Within DD-RSH-CAM, the Al(i) defect in zinc-blende ZnS [F-43m, no. 216] (remark: this charge state isn't settled) is found to have a minimum Al–S interatomic distance in charge state -1 of 2.24 Å.